Computed values

Formula; Space group; Functional; Remark; ΔEf [eV atom⁻¹]
TaAuPtPd; I-4m2; DFT-LDA; -; -0.42
ZnSnSeO6; P312; SevenNet-l3i5 (machine-learned potential); -; -1.00
AuPd2Zn; I4/mmm; hybrid DFT (HSE06); doubtful: it includes the strain energy of another functional's geometry; -0.46
Ga3B4Sb7; R3m; DFT (r2SCAN); -; 0.25